Within HSE06, Ce on Al's site in alpha-Al2O3 (space group R-3c) is found to have a distance from the Ce atom to its nearest neighbour, O (charge +2) of 2.04 Å, a displacement of the Ce atom from the lattice site (charge +2) of 0.43 Å, a distance from the Ce atom to its nearest neighbour, O (charge +1) of 2.04 Å, a displacement of the Ce atom from the lattice site (charge +1) of 0.42 Å, a distance from the Ce atom to its nearest neighbour, O (charge 0) of 2.11 Å and a displacement of the Ce atom from the lattice site (charge 0) of 0.51 Å.
Within HSE06, Ce_Li in rhombohedral LiNbO3 (space group R3c) (remark: this charge state isn't settled) is found to have a distance from the Ce atom to its nearest neighbour, O (charge -3) of 2.22 Å and a displacement of the Ce atom from the lattice site (charge -3) of 0.58 Å.